| crystal | symmetry | theory | result |
|---|---|---|---|
| tungsten trisulphide | P4/nmm, tetragonal | PBEsol | crystal density 3.991 g/cc; mean nearest-neighbour distance 2.211 Å; lattice constant a 6.312 Å; cell length c 5.849 Å; mean distance between the S site and its first-shell neighbors 2.267 Å |
| ordered In₀.₅Al₀.₅P₀.₅Sb₀.₅ | Pmm2, orthorhombic | PBE | crystal density 4.373 g/cc; mean nearest-neighbour distance 2.550 Å; lattice constant a 4.246 Å; cell length b 4.323 Å; cell length c 6.093 Å; average distance from the In site to its 4 nearest neighbors 2.706 Å |
| ordered MgSn₀.₅Ge₀.₅O₃ | R3, rhombohedral | PBE | crystal density 5.137 g/cc; mean nearest-neighbour distance 1.978 Å; lattice constant a 5.180 Å; cell length c 14.02 Å; average distance from the Ge site to its 6 nearest neighbors 1.951 Å |
| Al₄NPSb₂ | R3m, rhombohedral | PBEsol | crystal density 3.799 g/cc; mean nearest-neighbour distance 2.307 Å; lattice constant a 3.897 Å; cell length c 39.53 Å; mean distance between the Al site and its first-shell neighbors 2.398 Å |
| ordered LiCl₀.₂₅I₀.₇₅ | P3m1, trigonal | PBE+D3(BJ) | crystal density 3.331 g/cc; mean nearest-neighbour distance 2.567 Å; lattice constant a 4.401 Å; cell length c 13.19 Å; average distance from the Li site to its 7 nearest neighbors 2.909 Å |
| ZrH₄ | C2/c, monoclinic | rev-vdW-DF2 | crystal density 0.326 g/cc; mean nearest-neighbour distance 1.852 Å; lattice constant a 15.17 Å; cell length b 8.110 Å; cell length c 16.75 Å; angle between the a and c axes of the conventional cell 109.7 degrees |
| KScHf₂O₆ | Amm2, orthorhombic | r2SCAN | crystal density 6.545 g/cc; mean nearest-neighbour distance 2.085 Å; lattice constant a 8.136 Å; cell length b 5.659 Å; cell length c 5.919 Å; average distance from the Sc site to its 11 nearest neighbors 2.695 Å |
| ZnGeO₂ | Cmc2₁, orthorhombic | rev-vdW-DF2 | crystal density 5.927 g/cc; mean nearest-neighbour distance 1.910 Å; lattice constant a 4.300 Å; cell length b 4.757 Å; cell length c 9.314 Å; average distance from the Zn site to its 4 nearest neighbors 2.143 Å |